{"compound": "monoclinic AgCuGa2Te2Se2", "space_group": "C2", "method": "HSE06 with spin-orbit coupling where it matters, at 300 K", "HSE06 density-of-states hole mass mdh [mₑ]": 0.42}
{"compound": "orthorhombic AgAl3As2Te2", "space_group": "Cmm2", "method": "HSE06 with spin-orbit coupling where it matters, at 300 K", "HSE06 density-of-states hole mass mdh [mₑ]": 0.60}